With HSE06 hybrid DFT, we obtain for Co2BaGe2 [I4/mmm] (keeping the CaCo2Ge2 lattice) a lowest zone-center optical phonon frequency (negative if imaginary) of 159.6 cm^-1.
Calculations on Zn5Sc [F-43m] with TPSS (remark: doubtful: it includes the strain energy of another functional's geometry) yield a formation energy from the elements of -0.12 eV/atom.